First-principles data

crystal & space group & case & functional & remark & result \\
\hline
ZrSi₂ & Cmcm, #63 & freestanding [001]-oriented nanowire, 0.42 nm in diameter,, 3-atom ZrSi₂ repeat unit & RPBE on rescaled r2SCAN geometries & not checked against measurements & excess energy over the bulk crystal (0 K) 1.954 eV/atom; excess energy per nominal surface area (0 K) 1.93 J/m² \\
ZrHfO₄ & Pc, #7 & W–vacancy defect pair (W_{Hf}–Vac_{O}), polar orthorhombic phase, Hf and Zr in alternate (001) planes, charge 0, spin 1, on the O site with 2 Hf and 2 Zr at a mean 2.19 Å, about C1 symmetry, nucleus: O with 1 Hf at 2.14 Å, 2 Zr at 2.15 to 2.21 Å and 1 W at 2.17 Å, 2.17 Å from the atom with the most spin & HSE06 & - & net p spin on the atom (in its PAW sphere) 0.001 electrons \\
In₂O₃ in the amorphous state & - & O atom (bonded to 4 In; 3.22 Å from the defect) at an O vacancy (charge +2; the missing O was bonded to 4 In; nearest metals In at 2.5 Å, In at 2.5 Å, In at 2.5 Å, In at 2.7 Å and In at 3.5 Å) & r²SCAN & not checked against measurements; a learned potential made the glass; without the cell's charged background, about 0.2 eV higher per unit of positive charge; with the core hole its sign may differ & initial-state O 1s binding-energy shift (relative to its element's mean in the defect-free film) 0.16 eV; initial-state O 1s binding-energy shift (relative to the same atom without the defect) 0.23 eV \\
SiH₃Cl* → SiH₃* + Cl* step on Mo₃Si(110) with Si termination and 8.9 Cl per nm² preadsorbed & - & cell cross-section 1.35 nm^2 & optB88-vdW//rev-vdW-DF2 & the same calculation in rev-vdW-DF2 missed its lab check on clean surfaces' barriers; the saddle has no imaginary mode on a rigid slab; the layer rearranges into a higher form than its reference, and a lower one may exist; DFT didn't follow the whole path & activation barrier from the adsorbed reactant 2.91 eV; energy of the transition state relative to the gas-phase reactant 2.62 eV \\
monoclinic Ga₂O₃ & - & Ga-site vanadium, lowest-energy configuration for each charge state & HSE06 & the supercell may bias an open shell's anisotropy; not checked against measurements & lowest principal value of the elastic dipole (positive if it expands the crystal) (charge +1, Fermi level at the valence band top) -2.2 eV; middle principal value of the elastic dipole (positive if it expands the crystal) (charge +1, Fermi level at the valence band top) -0.3 eV; highest principal value of the elastic dipole (positive if it expands the crystal) (charge +1, Fermi level at the valence band top) -0.1 eV \\
amorphous In-Ga oxide (In:Ga = 1:1) & - & O atom (bonded to 1 In and 2 Ga; 3.58 Å from the defect) at an O vacancy with one H 2.1 Å away (charge -1; as H on metal; the missing O was bonded to 2 In and 1 Ga; the metals nearest to the vacant site are Ga at 1.6 Å, In at 2.0 Å, In at 2.2 Å, In at 3.7 Å and Ga at 3.7 Å) & LAK on r2SCAN geometries & such values missed their lab check; a learned potential made the glass; it may ionize in a larger cell; metals trap two of the electrons, and in HSE06 such forms are almost never as stable as charge +1 & quadrupole coupling C_Q of ¹⁷O 4.74 MHz \\
distorted, bare (100) slab of cubic TaN & - & C atom (bonded to N and 5 Ta of the surface) of reacted CF2 (split into C (on N and Ta) and 2 × F (on Ta)), coverage 0.65 × 10¹⁴ cm⁻² & RPBE ΔSCF on r2SCAN+rVV10 geometries & its lab check passed, but had no case like this; the thin slab distorts; the surface is metastable, as it has a lower form; the slab is probably too thin, so it may be 0.4 eV off; other products may be lower & core-level C 1s binding energy (from the Fermi level, calibrated to one measured line) 284.17 eV \\
BN & F-43m & N on B's site, net spin 1 μB at charge -1 and 0 μB at charge -2, in a metastable form at charge -2 & DD-r2SCAN & such values missed their lab check & vertical photoionization energy (electron release from charge -2) 1.61 eV; vertical emission energy if radiative (hole capture at charge -2) 5.07 eV \\
Nb & Im3̄m, #229 & Nb-site Os impurity at the screw dislocation (b = 1/2⟨111⟩), b = 1/2⟨111⟩, line direction ⟨111⟩, defect spacing of 8.5 Å along the line & RPBE on PBEsol geometries & the same calculation in r2SCAN missed its lab check in other metals; only the best place tried, as it's hardly bound or is repelled & binding energy to the dislocation (positive if they attract) -0.05 eV \\
aqueous conversion of [Pt(C10H12N2O8)]²⁻ (square planar, singlet, ligand bound by 2 amine N and 2 carboxyl O) to [Pt(C10H12N2O8)(H2O)]²⁻ (square planar, singlet, ligand bound by 2 amine N and 1 carboxyl O) & - & balanced by liquid water; ligand, in any protonation state: ethylenediaminetetraacetate & PBE0-D3(BJ)/SMD//B3LYP-D4 with no outer waters & not checked against measurements & standard Gibbs energy change at 25 °C 23.2 kJ/mol \\
GeSe in the amorphous state & - & reaction Ge-Ge + HCl → Ge-Cl + H-Ge of one molecule with one Ge-Ge bond, at one 2.52 Å bond picked as typical, with the attacked Ge bonded to 4 Ge, and the leaving Ge to 2 Se and 2 Ge at angles of 85°, 114° and 120° to the bond, with the molecule beside it, before it reacts & r2SCAN+rVV10 & a learned potential made the glass & Bader charge of the attacked Ge 0.08 e; Bader charge of the leaving Ge 0.55 e; Bader charge of the molecule's Cl -0.42 e; Bader charge of the transferred H 0.33 e \\
amorphous In-Ga-Zn oxide (In:Ga:Zn = 1:3:6) & - & O atom (bonded to 1 In, 1 Ga and 1 Zn; 3.07 Å from the defect) at an O vacancy holding one H (charge -1; as H on metal; the missing O was bonded to 1 In, 1 Ga and 2 Zn; nearest metals Zn at 1.5 Å, Ga at 1.7 Å, Zn at 2.0 Å, In at 2.6 Å and Ga at 3.5 Å) & LAK on r2SCAN geometries & such values missed their lab check; a learned potential made the glass; metals trap two of the electrons, and in HSE06 such forms are almost never as stable as charge +1; the sign means little, as η is near 1 & quadrupole coupling C_Q of ¹⁷O 3.98 MHz \\
wurtzite ZnO(101̄0) hydroxylated to 3.0 terminal and 3.0 bridging OH plus 3.0 adsorbed H₂O per nm² & - & surface O atom (bonded to H and Zn, and to Al of the adsorbate; donating an H bond to O; level with the adsorbate-free surface's top heavy atom) beside the adsorbed product of the step O-H* + AlMe3 → O-AlMe2* + CH4, coverage 0.75 × 10¹⁴ cm⁻² & r2SCAN+rVV10 & the product may have lower forms & bond length O-H 0.99 Å; bond length O-Zn 1.96 Å; bond length O-Al (to the adsorbate) 1.80 Å; hydrogen-bond length from H to its acceptor (donated to O) 1.74 Å \\
O vacancy adjacent to the Ge(001)/GeO₂ interface in model 2 & - & 1.5 Å into the Ge from interface 1, total charge 0, reaction: Ge-Ge + H2 → Ge-H + H-Ge & r2SCAN+rVV10 + transition-state theory with a kT/h prefactor & one path at one site in one model; the products have a lower arrangement; not checked against measurements & log10 of the zero-point-corrected reverse rate per second (at 125 °C) -2.2; log10 of the zero-point-corrected reverse rate per second (at 400 °C) 4.2 \\
amorphous In-Ga oxide (In:Ga = 1:5) & - & O atom (neighbours Ga at 1.80 Å (which has 4 O), Ga at 1.82 Å (3 O); 2.64 Å from the defect) at an O vacancy (charge 0; the missing O was bonded to 1 In and 2 Ga; nearest metals Ga at 1.3 Å, Ga at 1.8 Å, In at 2.4 Å, Ga at 3.3 Å and Ga at 3.6 Å), 1 eV broadening, energy scale calibrated to ZnO's measured peak & LAK with a full core hole on r2SCAN geometries & such values missed their lab check; a learned potential made the glass & onset of the O K-edge absorption (where the cross-section reaches 0.25 Mb) 531.44 eV; centroid of the O K-edge absorption (over 528 to 548 eV) 538.91 eV; peak energy of the O K-edge absorption (1st of 4 peaks) 533.0 eV; peak energy of the O K-edge absorption (2nd of 4 peaks) 535.5 eV; peak energy of the O K-edge absorption (3rd of 4 peaks) 538.5 eV; peak energy of the O K-edge absorption (4th of 4 peaks) 544.6 eV \\
reaction CHC* → CH* + C* on Sc/Si-terminated ScSi(010) (axes c < a < b) & - & - & optB88-vdW//rev-vdW-DF2 & not checked against measurements & reaction energy (each species adsorbed separately) 0.62 eV \\
wurtzite AlN & P63mc & Au on Al's site, charge +1, spin 3/2, about C3v symmetry, nucleus: Au with 4 N at 2.11 to 2.12 Å, part of the defect and with the most spin & PBEsol on HSE06 geometries & transition-metal guests' couplings missed their lab check; the orbital term is left out, and may be large & isotropic ¹⁹⁷Au hyperfine coupling a -63.1 MHz; axial ¹⁹⁷Au hyperfine coupling b (A∥ = a + 2b) -0.37 MHz \\
bare Co(0001) & - & Co atom (in C11H10Co2O5; bonded to 4 C, and to 4 Co of the surface) of the adsorbed product of the step CCTBA → CO* + C11H10Co2O5* (CCTBA dissociates at its Co-C bond), coverage 1.19 per nm² & PBEsol ΔSCF on r2SCAN+rVV10 geometries & not checked against measurements; the product may have lower forms; about the mean of a spin-split line; less sure for a transition metal in a compound & core-level Co 2p3/2 binding-energy shift (relative to Co bonded to 5 C and Co in gaseous CCTBA, after adding the adsorbate-free surface's work function) -2.76 eV \\
cyclo[C(CHCH₃)CH(O)CHCHCH]* + O* → cyclo[C(CHCH₂)CH(O)CHCHCH]* + OH* on Rh(100) & - & - & harmonic transition-state theory on rev-vdW-DF2 & this method missed its lab check on barriers & log10 of the forward rate constant in s⁻¹ (200 °C, per site at unit coverages) 2.3; log10 of the forward rate constant in s⁻¹ (300 °C, per site at unit coverages) 4.1; log10 of the forward rate constant in s⁻¹ (400 °C, per site at unit coverages) 5.3; log10 of the backward rate constant in s⁻¹ (300 °C, per site at unit coverages) 1.4 \\
2H-CdS (P6₃mc) with Br substituting for 2.78% of the S, 5.5×10²⁰ cm⁻³ & - & neutral dopants in a periodic supercell, lattice constants fixed at the undoped r2SCAN+rVV10 values, without SOC & LAK on r2SCAN geometries & the same calculation in HSE06 missed its lab check & calculated change in the band gap on doping (between the host-like band edges) -0.014 eV \\
amorphous InGaZnO₄ surface with 6.9 OH groups per nm² & - & band of the Ga-O stretch of OH bonded to Ga (the higher in wavenumber of 2 such; one mode per cell) at the reacting site before the step O-HfCl3* + H2O → O-HfCl2(OH)* + HCl (earlier: HfCl4 binds at O-H and loses Cl as HCl), supercell cross-section 1.2 nm² & rev-vdW-DF2 & not checked against measurements; one small patch, and a learned potential made the glass; other bonds also changed, which the equation doesn't show & infrared intensity (per cell, field normal to the surface) 7.1 km/mol \\
amorphous Ga-Zn-O with Ga:Zn = 1:1 & - & O atom (bonded to 3 Ga at 1.85 to 1.92 Å), undefected host, quenched structure no. 6 & r2SCAN with semicore states & such values missed their lab check; a learned potential made the glass & quadrupole coupling C_Q of ¹⁷O 5.74 MHz \\
the gas-phase oxidative addition Ir(acac)(cod) + CH4 → IrH(acac)(CH3)(cod) & - & acac: acetylacetonate, cod: 1,5-cyclooctadiene & ωB97M-V//ωB97X-D3(BJ) & this method missed its lab check on activation energies & activation enthalpy at 298 K (from separated reactants, singlet path) 126.4 kJ/mol \\
interstitial Si near the interface of Si4O5N2 on Si(001) & - & 0.3 Å into the amorphous Si4O5N2 from interface 1, bonded to 1 N + 3 Si at charge +2, bonded to 1 O + 2 Si at charge -2, Fermi level at the VBM of Si, against Si & HSE06 & one site in one model; includes a wider rearrangement of the stack; a charge may be bound only by the small cell; not checked against measurements & formation energy (charge -1) 3.23 eV \\